1. Ge3SeS2 (space group P21/m), F on Se's site: hybrid DFT (HSE06) ε(−/+) − Ev 0.66 eV, Ec − ε(−/+) 0.23 eV
2. chalcopyrite AgInS2 (space group I-42d), Ag_{In}, in the growth that favours it most: r2SCAN with HSE06 band edges (remark: further charges may be stable) formation energy E_f of the defect with charge +2 for a Fermi level at the top of the valence band 2.24 eV, formation energy E_f of the defect with charge +1 for a Fermi level at the top of the valence band 1.27 eV, formation energy E_f of the defect with charge -1 for a Fermi level at the top of the valence band 1.89 eV, formation energy E_f of the defect with charge -2 for a Fermi level at the top of the valence band 3.07 eV
3. cotunnite (PbCl2) (space group Pnma), (100) surface, ending in Cl over Cl and Pb: r2SCAN+rVV10 out-of-plane displacement of outer chlorine atoms (positive away from the slab centre) -0.29 angstrom
4. orthorhombic SrHfO3(001) (space group Pnma), outermost layer 2 O, subsurface O, from the bulk band edges: DFT (r2SCAN) electron affinity χ 1.61 eV
5. ZrSe3 (space group P21/m), Sb_{Se}, site 2e at 0.61 0.25 0.83: r2SCAN+rVV10 with HSE06 band edges ε(−/0) − Ev 0.72 eV, Ec − ε(−/0) 0.32 eV
6. CaV3O8(101) (space group C2/m), outermost layer O, subsurface O and 2 O, from the bulk band edges: r2SCAN+U ionization potential (IP) 6.70 eV
7. monoclinic HfO2 (space group P21/c), Mg on Hf's site: hybrid DFT (HSE06) (remark: the host may rearrange around Mg_Hf(+1)) net spin moment at charge +1 1 Bohr magnetons
8. Cd4TeSe2S (space group I-42m), (110) surface, ending in Cd2TeS over Cd, from the bulk band edges: r2SCAN+rVV10 ionization potential (IP) 5.89 eV
9. rutile GeO2 (space group P42/mnm), C on O's site: DD-RSH-CAM (remark: further charges may be stable) zero-phonon line energy E_ZPL for capture of a hole by the defect with charge -1 3.14 eV, Franck–Condon relaxation energy on hole trapping by the -1 charge state 0.96 eV, average phonon energy for hole capture in charge state -1 78 meV, lower bound on the Huang–Rhys factor S for hole capture in charge state -1 12.3, classical nonradiative hole-trapping barrier (defect charge -1 before capture) 1.25 eV, PL band maximum ħω_max for radiative capture of a VBM hole in charge state -1 2.18 eV
10. SnGeTe2 (space group R3m), N_{Te}, site 3a at 0 0 0.78, in the growth that favours it most: r2SCAN+rVV10 with HSE06 band edges formation energy with the Fermi level at midgap 2.15 eV
11. ZnIn2SnP4 (space group I-42m), Sb_{Sn}: r2SCAN with HSE06 band edges number of unpaired electrons in the +1 charge state 0.00, number of unpaired electrons in the 0 charge state 1
12. Ti4TaC4(001) (space group I4/m), outermost layer Ti4TaC4, subsurface Ti4TaC4: DFT (r2SCAN) isotropic surface stress f (tensile positive) 3.9 N/m
13. SrCaMgSbAs (space group Cmc21), La on Ca's site: hybrid DFT (HSE06) ε(0/+) − Ev 1.54 eV, Ec − ε(0/+) 0.02 eV
14. NbxW1−xS2 (x = 0.5) (space group R3m), random solid solution: r2SCAN+rVV10 mixing energy 7.8 meV/atom, enthalpic interaction parameter 0.094 eV per shared site, total spin moment per atom 0.00 μB/atom, theoretical density 5.99 g/cm3, deviation from Vegard's law, (V − V_Vegard)/V_Vegard -1.1 %
15. K2MgH4 (space group I4/mmm), Sc_{Mg}, in equilibrium with the phases into which the crystal would decompose: r2SCAN with HSE06 band edges formation energy with the Fermi level at midgap 0.71 eV
16. Ca2Pt3O8 (space group R-3m), Ca_{Pt}: hybrid DFT (HSE06) (remark: further charges may be stable) ε(2−/−) − Ev 1.00 eV, Ec − ε(2−/−) 1.91 eV
17. Bi4InS7(010) (space group Cm), outermost layer Bi4InS7, subsurface Bi4InS7: r2SCAN+rVV10 out-of-plane displacement of outer indium atoms (positive away from the slab centre) -0.35 angstrom
18. 2H-AgFeO2(10-10) (space group P63/mmc), outermost layer AgO2, subsurface 2 Fe: r2SCAN+U out-of-plane displacement of outer oxygen atoms (positive away from the slab centre) -0.07 angstrom, out-of-plane displacement of outer silver atoms (positive away from the slab centre) -0.04 angstrom
19. BaLa2O4 (space group Fd-3m), H_{i}: hybrid DFT (HSE06) ε(−/+) − Ev 3.49 eV, Ec − ε(−/+) 1.35 eV
20. Mg6Pd(001) (space group Cmcm), outermost layer a half layer of Mg, subsurface Mg: DFT (r2SCAN) out-of-plane displacement of outer magnesium atoms (positive away from the slab centre) -0.17 angstrom
21. Y3Mg3AgAu2(10-10) (space group P-62m), outermost layer Mg, subsurface YMgAg: DFT (r2SCAN) E_vac − EF 3.45 eV
22. NdSF (space group P4/nmm), Mg_{Nd}: r2SCAN with HSE06 band edges (remark: further charges may be stable) ZPL (e⁻ capture at q = 0) 1.74 eV, lattice reorganization energy λ (e⁻ capture, initial q = 0) 0.74 eV, mean phonon energy Eph for capture of an electron by the 0 charge state 28 meV, lower-bound estimate of the Huang–Rhys parameter S for electron trapping in charge state 0 26.7, classical CC-diagram barrier to nonradiative electron trapping by a defect of charge 0 0.33 eV, emission peak energy for radiative electron capture in charge state 0 0.99 eV
23. Ba2InGaO5 (space group Imma), Ga_{In}, in the growth that favours it most: r2SCAN with HSE06 band edges formation energy with the Fermi level at midgap 0.68 eV
24. defect chalcopyrite ZnGa2Te4 (space group I-4), Li_{Zn}: hybrid DFT (HSE06) ε(−/0) − Ev 0.05 eV, Ec − ε(−/0) 1.76 eV
25. InO(101) (space group I4/mmm), outermost layer O, subsurface In, from the bulk band edges: hybrid DFT (HSE06) electron affinity χ 3.88 eV
26. zircon-type HfSiO4 (space group I41/amd), Ge_{i} migration, net charge +4: hybrid DFT (HSE06) (remark: r2SCAN's barrier changed by +0.46 eV from the smaller supercell to the larger, so it may not be converged in the cell's size) barrier to migration in the [0 0 1] direction 1.25 eV
27. LaYCu2O2Te2 (space group P4mm), neutral V_{La}, La-rich: DFT (r2SCAN) formation energy of the unrelaxed defect 8.57 eV
28. full-Heusler Ni2HfSn, neutral V_{Ni}, Ni-rich: DFT (r2SCAN) E_f 0.30 eV
29. Bi2OS2 (space group P4/nmm), small electron polaron: r2SCAN+rVV10 (remark: no self-trapped carrier was found) polaron binding energy 0.00 eV
30. BaAl2Se4(010) (space group Cccm), outermost layer a half layer of Ba, subsurface Se: r2SCAN+rVV10 specific surface energy 0.51 J/m²
31. Hf2InC MAX phase (space group P63/mmc), dilute Ba solute: DFT (r2SCAN) (remark: it replaces In; with a chemical potential of -0.94 eV for the replaced atom) solution energy E_sol (elemental solute reference) 2.10 eV
32. Hg3CdS4 (space group I-42m): r2SCAN+rVV10 with HSE06 band edges p-type limit of EF − EV -0.08 eV, n-type doping limit (E_CBM − EF) -0.78 eV